DFT results

bixbyite diindium trioxide, indium-site boron (BIn), In site with C2 symmetry, neutral charge state, off-site B resembling an interstitial-vacancy pair; r2SCAN + T-matrix and Boltzmann transport (remark: this method missed its lab check); threshold defect concentration (lowering the lattice thermal conductivity at 300 K by 10%): 1.7e+19 cm⁻³; threshold defect concentration (lowering the lattice thermal conductivity at 300 K by 50%): 3.1e+20 cm⁻³
α-AlF3(01-12) at its fivefold site, reaction Al* + 3 F* + 2 C2H6(g) → Al vacancy + AlF(C2H5)2(g) + 2 HF(g) at a top Al atom (originally bonded to 5 F), 1.92 nm² cell; HSE06-D3(BJ)//r2SCAN+rVV10 (remark: r2SCAN+rVV10 missed its lab check on which materials etch); overall reaction energy per atom removed: 8.98 eV
polar o-Hf0.5Zr0.5O2 with 3.12% of the cations replaced by Ca and 1.56% of the O sites left vacant as compensation, epitaxially strained to the (111) plane of the polar phase at -1% biaxial strain, in its own lowest-energy orientation, single Zr16Hf15CaO63 SQS; PBEsol (remark: not checked against measurements); shortest edge of the pseudocubic cell: 5.026 Å; middle edge of the pseudocubic cell: 5.061 Å; longest edge of the pseudocubic cell: 5.221 Å
clean Si(001)-2×1 with a single Ga atom immediately beneath the site, reaction Si2H6(g) → Si2H5* + H* (dissociative adsorption) at the two atoms of one dimer (bare Si and bare Si), 2.36 nm² surface cell; r2SCAN+rVV10; zero-point correction to the activation barrier (from the adsorbed state): 0.00 eV; zero-point correction to the transition-state energy (relative to the separated reactants): 0.01 eV; zero-point correction to the adsorption energy before reaction: 0.01 eV; zero-point correction to the reaction energy (from the separated reactants to the product): 0.04 eV
bulk ZrF4 crystal (C2/c), etch reaction ZrF4(s) + 2 HBr(g) → ZrF2Br2(g) + 2 HF(g); rev-vdW-DF2//r2SCAN+rVV10 (remark: only r2SCAN+rVV10 has a lab check's verdict); overall reaction energy per atom removed: 2.34 eV
amorphous oxide with a metal composition of In:Ga:Zn = 4:2:3, In atom (bonded to 5 O; to 6 O without the defect; 2.87 Å from the defect) at interstitial H (charge -1; as a hydroxyl; nearest metals In at 2.3 Å, Zn at 2.5 Å, In at 2.6 Å, Zn at 2.8 Å and In at 2.9 Å); r2SCAN (remark: not checked against measurements; a learned potential made the glass; metals trap two of the electrons, and in HSE06 such forms are almost never as stable as charge +1; includes a lasting rearrangement of the glass; without the cell's charged background, about 0.2 eV higher per unit of positive charge; with the core hole its sign may differ); initial-state In 1s binding-energy shift (relative to its element's mean in the defect-free film): 0.56 eV; initial-state In 1s binding-energy shift (relative to the same atom without the defect): 0.45 eV
Si(110) with adsorbed H covering the rest of the surface, band of the bend of SiH bonded to three Si (4 modes per cell) at the reacting site after the step SiH2Cl2(g) → SiH2Cl* + Cl* (at two bonded surface atoms (bare Si and bare Si)), cell area 1.3 nm²; r2SCAN+rVV10 (remark: the product may have lower forms); harmonic wavenumber (intensity-weighted mean): 635 cm-1; harmonic wavenumber with D in place of H: 468 cm-1
SiICH3* → CH3* + SiI* reaction on silicon-terminated PtSi(011) (axes b < a < c); rev-vdW-DF2; C-Si distance in the transition state (breaking bond): 2.19 Å; magnitude of the transition state's imaginary frequency (rigid slab): 262 cm-1; net Bader charge on the adsorbate in the transition state: 0.05 e; zero-point correction to the forward barrier: -0.05 eV